Task: estimate the r²SCAN on HSE06 geometries result for the Hg(Si) defect in 4H-carborundum (4H polytype, charge -1, spin 1/2, on the hexagonal site of Si, about C1 symmetry, nucleus: Hg with 4 C at 2.15 to 2.22 Å, part of the defect, 2.22 Å from the atom with the most spin) (remark: the isotropic part lacks core polarization).
Answer: isotropic ¹⁹⁹Hg hyperfine coupling a -796 MHz and axial ¹⁹⁹Hg hyperfine coupling b (A∥ = a + 2b) 171 MHz

Q: What does DD-PBE0 on HSE06 geometries give for Hg on Ti's site in tetragonal SrTiO3 (I4/mcm) (charge -1, spin 1/2, about C1 symmetry, nucleus: Hg with 6 O at 2.09 to 2.26 Å, part of the defect and with the most spin) (remark: this charge is never the stable one; some of the distortion may be the host's own; the isotropic part lacks core polarization)?
A: The isotropic ¹⁹⁹Hg hyperfine coupling a is -1432 MHz and the axial ¹⁹⁹Hg hyperfine coupling b (A∥ = a + 2b) is -160 MHz.

Task: estimate the DFT-HSE06 result for Hg on Ge's site in rutile GeO2 (P42/mnm) (charge 0, spin 1, about D2h symmetry, nucleus: Hg with 6 O at 2.06 to 2.08 Å, part of the defect and with the most spin) (remark: the isotropic part lacks core polarization).
Answer: isotropic ¹⁹⁹Hg hyperfine coupling a -1324 MHz and axial ¹⁹⁹Hg hyperfine coupling b (A∥ = a + 2b) -21.4 MHz

Task: estimate the DD-PBE0 on HSE06 geometries result for the Hg(Hf) defect in monoclinic hafnium dioxide (P2₁/c, #14) (charge -3, spin 1/2, about C1 symmetry, nucleus: Hg with 6 O at 2.28 to 2.59 Å, part of the defect and with the most spin) (remark: this charge is never the stable one; the isotropic part lacks core polarization).
Answer: isotropic ¹⁹⁹Hg hyperfine coupling a 31513 MHz and axial ¹⁹⁹Hg hyperfine coupling b (A∥ = a + 2b) 13.1 MHz